Calculated properties

Q: What does r²SCAN+rVV10 give for cubic Au(111) deposited on cubic HoN(100) (remark: this method failed a lab check: work of separation)?
A: The ideal work of separation is 1.49 J m⁻².

Q: What does r²SCAN+rVV10 give for Sb(0001)/SrO(110)?
A: The vertical distance across the interface is 2.20 Å.

Task: estimate the r²SCAN+rVV10 with HSE06 band edges result for Fm-3m Pt(111) on R-3c TeO3(11-20), fit 2 (remark: this method failed a lab check: a barrier's change between two metals on one substrate).
Answer: Schottky barrier height for electrons -0.0604 eV and Schottky barrier height for holes 3.21 eV

Q: What does r²SCAN+rVV10 give for cubic GeTe(100) deposited on cubic MgO(100)?
A: The ideal work of separation is 0.420 J m⁻², the shortest nearest-neighbour distance across the interface is 3.22 Å and the interfacial dipole is -0.173 eV.

Q: What does r²SCAN with hybrid band edges give for a-Ca2Sc2O5/GaN (remark: a learned potential made the glass)?
A: The VBM of GaN relative to Ca2Sc2O5 is 1.00 eV.

Q: What does r²SCAN+rVV10 give for orthorhombic SnWO4(010) deposited on rhombohedral IrF3(01-12)?
A: The ideal work of separation is 1.70 J m⁻² and the shortest nearest-neighbour distance across the interface is 2.20 Å.

Task: estimate the r²SCAN+rVV10 with HSE06 band edges result for a film of TiSi2(010) [Fddd] on tetragonal HfO2(001) (remark: this method failed a lab check: a barrier's change between two metals on one substrate).
Answer: Schottky barrier height for electrons 1.68 eV and Schottky barrier height for holes 4.62 eV

Task: estimate the r²SCAN+rVV10 result for I-42d ZnSnAs2(101) on P63/mmc MoSe2(0001).
Answer: ideal work of separation 0.215 J m⁻², shortest nearest-neighbour distance across the interface 3.15 Å and interfacial dipole -0.0351 eV

Q: What does r²SCAN give for TiW [Cmmm, #65] (remark: the magnetic order is undecided)?
A: The net magnetization is 0.07 μB per atom.

Q: What does r²SCAN+rVV10 with HSE06 band edges give for the tetragonal SrS2(112)/tetragonal InGaP2(001) [zincblende (100)] heterojunction?
A: The VBM of SrS2 relative to InGaP2 is -0.173 eV and the CBM of SrS2 relative to InGaP2 is 0.422 eV.

Task: estimate the HSE result for GaGeO3 [P21/c] (carriers: electrons).
Answer: effective mass m* of electrons along the axis of smallest mass from the HSE06 hybrid functional 1.33 m₀, HSE06 conduction-band effective mass in the heavy-mass direction 3.78 m₀, assured electron density-of-states effective mass (HSE06) 2.60 m₀, Nv*K* (electrons, HSE06) 1.8, assured electron Fermi-surface complexity factor Nv*K* at the HSE06 level 1.8 and minimum vertical separation between the two lowest conduction bands near the CBM (HSE06) 0.00 eV

Q: What does r²SCAN+rVV10 with HSE06 band edges give for Ir(111) on CdF2(111) (fluorite structure)?
A: The Schottky barrier height for electrons is 0.911 eV.

Task: estimate the r²SCAN+rVV10 with HSE06 band edges result for a film of cubic Mo(100) on cubic PbS(100) (remark: this method failed a lab check: a barrier's change between two metals on one substrate).
Answer: Schottky barrier height for holes 0.138 eV

Q: What does r²SCAN+rVV10 with HSE06 band edges give for C2/m In2Si2O7(010) on P42/mnm SnO2(110)?
A: The VBM of In2Si2O7 relative to SnO2 is 0.104 eV and the CBM of In2Si2O7 relative to SnO2 is 2.03 eV.

Task: estimate the r²SCAN+rVV10 with HSE06 band edges result for BiOI on GaS.
Answer: CBM of BiOI relative to GaS -1.25 eV

Task: estimate the r²SCAN+rVV10 result for cubic Na(100) deposited on tetragonal MnPt(001).
Answer: ideal work of separation 1.95 J m⁻², shortest nearest-neighbour distance across the interface 2.87 Å and Φ(Na) − Φ(MnPt) -2.49 eV

Q: What does r²SCAN give for a Sm/Cd2SeTe(001) stack?
A: The interface energy is -2.83 J m⁻².

Task: estimate the r²SCAN+rVV10 with HSE06 band edges result for a film of tetragonal NbP(001) on tetragonal AlInP2(100) [zincblende (110)] (remark: this method failed a lab check: a barrier's change between two metals on one substrate).
Answer: Schottky barrier height for electrons 1.14 eV and Schottky barrier height for holes 1.05 eV

Task: estimate the HSE06 + SOC result for In0.5625Ga0.4375As0.5625P0.4375/In0.625Al0.375As on InP(001).
Answer: CBM of In0.625Al0.375As relative to In0.5625Ga0.4375As0.5625P0.4375 0.163 eV, VBM of In0.5625Ga0.4375As0.5625P0.4375 relative to In0.625Al0.375As 0.0437 eV, theoretical band gap Eg of In0.5625Ga0.4375As0.5625P0.4375 0.942 eV and theoretical band gap Eg of In0.625Al0.375As 1.15 eV

Task: estimate the r²SCAN result for Ti4Pd [I4/mmm, #139].
Answer: ΔEf -0.23 eV atom⁻¹

Task: estimate the r²SCAN+rVV10 result for cubic C(100) deposited on tetragonal Cu2CdGeSe4(001).
Answer: ideal work of separation 1.20 J m⁻² and shortest nearest-neighbour distance across the interface 1.90 Å

Q: What does r²SCAN+rVV10 with HSE06 band edges give for a Cu(110) contact to monolayer MoS2 (remark: this method failed a lab check: a barrier's change between two contacts, against spectra)?
A: The Schottky barrier height for electrons is 0.491 eV and the Schottky barrier height for holes is 1.59 eV.

Task: estimate the r²SCAN+rVV10 result for Cu(111) on TaN(11−20) (ε-TaN structure).
Answer: ideal work of separation 2.04 J m⁻², work of adhesion (lesser of the work of separation and twice the metal surface energy) 2.04 J m⁻², contact angle (CA) 84.2 ° and vertical distance across the interface 1.98 Å

Q: What does r²SCAN+rVV10 give for Fm-3m RbBr(100) on Fm-3m SrO(100)?
A: The ideal work of separation is 0.255 J m⁻², the shortest nearest-neighbour distance across the interface is 3.33 Å and the interfacial dipole is -0.267 eV.

Task: estimate the r²SCAN+rVV10 result for rhombohedral NiTiO3(0001) deposited on cubic InAs(111)A.
Answer: ideal work of separation 1.14 J m⁻², shortest nearest-neighbour distance across the interface 2.26 Å and interfacial dipole -0.647 eV

Task: estimate the r²SCAN+rVV10 result for monolayer HfNCl stacked on monolayer ZrNI.
Answer: binding energy per unit area 13.9 meV/Å^2, d_interlayer 3.57 Å and interfacial dipole -0.0395 eV

Q: What does r²SCAN+rVV10 give for Fm-3m PtSn2(111) on P-3m1 HfTe2(0001)?
A: The ideal work of separation is 0.434 J m⁻², the shortest nearest-neighbour distance across the interface is 3.07 Å and the Φ(PtSn2) − Φ(HfTe2) is -0.523 eV.

Q: What does r²SCAN+rVV10 give for Sc3Ga4 [Immm, #71]?
A: The r2SCAN+rVV10 work of adhesion Wad with Cu(111) is 2.49 J m⁻², the γ_int with Cu(111) (r²SCAN+rVV10) is 0.71 J m⁻² and the wetting ratio Wad/2γ with Cu(111) (r²SCAN+rVV10) is 0.67.

Q: What does r²SCAN+rVV10 with HSE06 band edges give for Pnma BaCu2S2(001) on F-43m InP(110)?
A: The VBM of BaCu2S2 relative to InP is 0.400 eV and the CBM of BaCu2S2 relative to InP is 1.05 eV.

Q: What does r²SCAN+rVV10 give for F-43m AlAs(110) on Fm-3m ScN(100)?
A: The ideal work of separation is 0.661 J m⁻², the shortest nearest-neighbour distance across the interface is 1.96 Å and the interfacial dipole is 1.82 eV.

Task: estimate the r²SCAN+rVV10 with HSE06 band edges result for the monoclinic Bi2O3(010)/tetragonal Ba2ZrO4(110) heterojunction.
Answer: VBM of Bi2O3 relative to Ba2ZrO4 -0.388 eV and CBM of Bi2O3 relative to Ba2ZrO4 -1.94 eV

Q: What does r²SCAN+rVV10 with HSE06 band edges give for a film of cubic Ag(100) on tetragonal Mg2NF(001) (remark: this method failed a lab check: a barrier's change between two metals on one substrate)?
A: The Schottky barrier height for electrons is 1.82 eV and the Schottky barrier height for holes is 1.85 eV.